Simulation summary

r2SCAN+rVV10 predicts that adsorbed H₂S on β-Si₃N₄(0001) with surface densities of 6.0 nm⁻² NH₂ and 6.0 nm⁻² NH (non-dissociative adsorption, θ = 0.67 nm⁻²) has a surface deformation energy of 0.04 eV, an E(adsorbate in adsorbed geometry) − E(relaxed free adsorbate) of 0.01 eV, an interaction term of the adsorption energy, with adsorbate and surface in their deformed geometries of -0.37 eV, a change in nonlocal dispersion energy on adsorption of -0.12 eV, a zero-point energy change upon adsorption (ΔZPE) of 0.05 eV and a harmonic wavenumber of the highest-frequency adsorbate mode of 2583 cm⁻¹. r2SCAN+rVV10 gives HfCl₄ on the Si(100)-(2×1):Br surface, one Br on every dimer atom (non-dissociative adsorption, θ = 0.85 nm⁻²) a surface deformation energy of 0.00 eV, an E(adsorbate in adsorbed geometry) − E(relaxed free adsorbate) of 0.01 eV, an interaction term of the adsorption energy, with adsorbate and surface in their deformed geometries of -0.38 eV, a change in nonlocal dispersion energy on adsorption of -0.27 eV, a zero-point energy change upon adsorption (ΔZPE) of 0.01 eV and a harmonic wavenumber of the highest-frequency adsorbate mode of 397 cm⁻¹. r2SCAN+rVV10 gives 1,3-butadiene adsorbed on hydroxylated α-Al2O3(0001), with 15.3 bridging OH per nm² (coverage 0.73 per nm², intact) a surface deformation energy of 0.02 eV, an E(adsorbate in adsorbed geometry) − E(relaxed free adsorbate) of 0.00 eV, an interaction term of the adsorption energy, with adsorbate and surface in their deformed geometries of -0.50 eV and a change in nonlocal dispersion energy on adsorption of -0.24 eV. r2SCAN+rVV10 predicts that adsorbed atomic Cl on clean monoclinic HfO₂(-111) (adsorbate surface density 0.76 × 10¹⁸ m⁻²) has a surface deformation energy of 2.11 eV, an interaction term of the adsorption energy, with adsorbate and surface in their deformed geometries of -3.85 eV, a change in nonlocal dispersion energy on adsorption of -0.21 eV, a zero-point energy change upon adsorption (ΔZPE) of 0.03 eV and a harmonic wavenumber of the highest-frequency adsorbate mode of 275 cm⁻¹. r2SCAN+rVV10 predicts that atomic H adsorbed on bare bixbyite Y2O3(111) (adsorbate surface density 0.52 × 10¹⁸ m⁻²) has a surface deformation energy of 1.20 eV, an interaction term of the adsorption energy, with adsorbate and surface in their deformed geometries of -3.25 eV, a change in nonlocal dispersion energy on adsorption of -0.09 eV, a zero-point energy change upon adsorption (ΔZPE) of 0.30 eV and a harmonic wavenumber of the highest-frequency adsorbate mode of 3714 cm⁻¹. r2SCAN+rVV10 gives BH₃ on the hydroxylated (001) facet of anatase-phase TiO₂ carrying 4.7 terminal OH groups per nm² (non-dissociative adsorption, θ = 0.78 nm⁻²) (remark: the real surface's reconstruction is left out; at best metastable, as a reacted form is lower in r2SCAN+rVV10) a surface deformation energy of 0.38 eV, an E(adsorbate in adsorbed geometry) − E(relaxed free adsorbate) of 0.92 eV, an interaction term of the adsorption energy, with adsorbate and surface in their deformed geometries of -2.56 eV, a change in nonlocal dispersion energy on adsorption of -0.15 eV, a zero-point energy change upon adsorption (ΔZPE) of 0.15 eV and a harmonic wavenumber of the highest-frequency adsorbate mode of 2560 cm⁻¹. r2SCAN+rVV10 predicts that ZnMe2 adsorbed on hydroxylated wurtzite ZnO(0001), with 5.6 bridging OH per nm² (non-dissociative adsorption, θ = 0.92 nm⁻²) (remark: the slab has an unscreened polarization field; at best metastable, as a reacted form is lower in r2SCAN+rVV10; a bond of the surface opens) has a surface deformation energy of 1.40 eV, an E(adsorbate in adsorbed geometry) − E(relaxed free adsorbate) of 1.03 eV, an interaction term of the adsorption energy, with adsorbate and surface in their deformed geometries of -3.54 eV and a change in nonlocal dispersion energy on adsorption of -0.40 eV. r2SCAN+rVV10 gives COS adsorbed on bare W(110) (coverage 0.88 per nm², intact) (remark: at best metastable, as a reacted form is lower in r2SCAN+rVV10) a surface deformation energy of 0.32 eV, an E(adsorbate in adsorbed geometry) − E(relaxed free adsorbate) of 4.94 eV, an interaction term of the adsorption energy, with adsorbate and surface in their deformed geometries of -8.41 eV, a change in nonlocal dispersion energy on adsorption of -0.39 eV, a zero-point energy change upon adsorption (ΔZPE) of -0.01 eV and a harmonic wavenumber of the highest-frequency adsorbate mode of 996 cm⁻¹. r2SCAN+rVV10 gives HCl on the OH/H-terminated Si₀.₅Ge₀.₅(100) surface (OH on each dimer's Si, H on its Ge, on alternate sides of the row) (non-dissociative adsorption, θ = 0.82 nm⁻²) (remark: one random arrangement of the alloy) a surface deformation energy of 0.04 eV, an E(adsorbate in adsorbed geometry) − E(relaxed free adsorbate) of 0.04 eV, an interaction term of the adsorption energy, with adsorbate and surface in their deformed geometries of -0.57 eV, a change in nonlocal dispersion energy on adsorption of -0.11 eV, a zero-point energy change upon adsorption (ΔZPE) of 0.05 eV and a harmonic wavenumber of the highest-frequency adsorbate mode of 2298 cm⁻¹. r2SCAN+rVV10 predicts that acetylacetone (enol) adsorbed on a free monolayer of MoS2 (non-dissociative adsorption, θ = 0.72 nm⁻²) has a surface deformation energy of 0.00 eV, an E(adsorbate in adsorbed geometry) − E(relaxed free adsorbate) of 0.01 eV, an interaction term of the adsorption energy, with adsorbate and surface in their deformed geometries of -0.54 eV and a change in nonlocal dispersion energy on adsorption of -0.38 eV. r2SCAN+rVV10 gives SO₂ adsorbed at the bare (100) face of cubic TaN, distorted (non-dissociative adsorption, θ = 0.65 nm⁻²) (remark: distant slab atoms move, so it may depend on the cell's size; the thin slab distorts; the surface is metastable, as it has a lower form) a surface deformation energy of 0.95 eV, an E(adsorbate in adsorbed geometry) − E(relaxed free adsorbate) of 1.42 eV, an interaction term of the adsorption energy, with adsorbate and surface in their deformed geometries of -6.24 eV, a change in nonlocal dispersion energy on adsorption of -0.31 eV, a zero-point energy change upon adsorption (ΔZPE) of 0.03 eV and a harmonic wavenumber of the highest-frequency adsorbate mode of 738 cm⁻¹. r2SCAN+rVV10 gives H₂O₂/TiN(100), clean surface (non-dissociative adsorption, θ = 0.86 nm⁻²) (remark: at best metastable, as a reacted form is lower in r2SCAN+rVV10) a surface deformation energy of 0.05 eV, an E(adsorbate in adsorbed geometry) − E(relaxed free adsorbate) of 0.04 eV, an interaction term of the adsorption energy, with adsorbate and surface in their deformed geometries of -1.06 eV, a change in nonlocal dispersion energy on adsorption of -0.18 eV, a zero-point energy change upon adsorption (ΔZPE) of 0.05 eV and a harmonic wavenumber of the highest-frequency adsorbate mode of 3654 cm⁻¹. r2SCAN+rVV10 gives Ti(NEtMe)4 adsorbed on bare Cu(111) (non-dissociative adsorption, θ = 0.67 nm⁻²) a surface deformation energy of 0.37 eV, an E(adsorbate in adsorbed geometry) − E(relaxed free adsorbate) of 0.98 eV, an interaction term of the adsorption energy, with adsorbate and surface in their deformed geometries of -2.96 eV and a change in nonlocal dispersion energy on adsorption of -1.27 eV. r2SCAN+rVV10 gives Sn(NMe2)4 adsorbed on bare NiSi(010), in the setting Pnma, whose b is the shortest axis (coverage 0.44 per nm², intact) (remark: the thin slab distorts; the surface is metastable, as it has a lower form; at best metastable, as a reacted form is lower in r2SCAN+rVV10) a surface deformation energy of 0.40 eV, an E(adsorbate in adsorbed geometry) − E(relaxed free adsorbate) of 2.22 eV, an interaction term of the adsorption energy, with adsorbate and surface in their deformed geometries of -5.35 eV and a change in nonlocal dispersion energy on adsorption of -1.04 eV. r2SCAN+rVV10 gives InMe3 adsorbed on a free monolayer of h-BN (non-dissociative adsorption, θ = 0.74 nm⁻²) a surface deformation energy of 0.04 eV, an E(adsorbate in adsorbed geometry) − E(relaxed free adsorbate) of 0.04 eV, an interaction term of the adsorption energy, with adsorbate and surface in their deformed geometries of -0.69 eV and a change in nonlocal dispersion energy on adsorption of -0.33 eV. r2SCAN+rVV10 gives O₃ on hydroxylated β-Ga₂O₃(010) with 5.8 nm⁻² terminal and 5.8 nm⁻² bridging OH (non-dissociative adsorption, θ = 0.73 nm⁻²) a surface deformation energy of 0.11 eV, an E(adsorbate in adsorbed geometry) − E(relaxed free adsorbate) of 0.03 eV, an interaction term of the adsorption energy, with adsorbate and surface in their deformed geometries of -0.71 eV, a change in nonlocal dispersion energy on adsorption of -0.23 eV, a zero-point energy change upon adsorption (ΔZPE) of 0.04 eV and a harmonic wavenumber of the highest-frequency adsorbate mode of 1227 cm⁻¹.